When Hf_Zn in sphalerite ZnTe (25% Hf) is calculated with r2SCAN, the total spin magnetic moment of the cell is 1.906 μ_B and the largest local spin magnetic moment μ_spin is 0.977 μ_B. We ran PBEsol on a (001)-oriented FeCo3Ge surface (Cmcm, orthorhombic) (4.0 Å film) and found that its E_vac − EF is 4.81 eV. When Ta2WMoSe8 (P3m1) is calculated with HSE06+D3(BJ), the density of electronic states g(E) within roughly 0.4 eV on either side of the Fermi level is 0.303 states/eV per atom. When a neutral Zr vacancy (15-fold site) in Zr5GaSn2 (C2/c) (32-atom cell, from the pure elements) is calculated with r2SCAN, the E_form is 2.75 eV.